Computed values

When S on P's site next to a vacancy of Ga in zinc-blende GaP (space group F-43m) (in its lowest form at each charge) is calculated with HSE06 (remark: it may have changed its form; not checked against measurements), the formation energy relative to the unstrained crystal at -2% biaxial strain in the (001) plane, most stable orientation, defect charge -1, Fermi energy at the valence band edge is -328 meV.

When a silicon atom occupying a boron lattice site next to an arsenic-on-boron antisite in c-BAs (in its lowest form at each charge) is calculated with HSE06 (remark: the pair may not be bound; it may have changed its form; not checked against measurements), the formation energy relative to the unstrained crystal at -2% biaxial strain in the (001) plane, most stable orientation, defect charge +1, Fermi energy at the valence band edge is 868 meV, the formation energy relative to the unstrained crystal at +2% biaxial strain in the (001) plane, most stable orientation, defect charge +1, Fermi energy at the valence band edge is -765 meV and the strain-induced shift in formation energy for the lowest-energy defect orientation, uniaxial stress along [110], +1% strain, q = +1, E_F = E_VBM is -244 meV.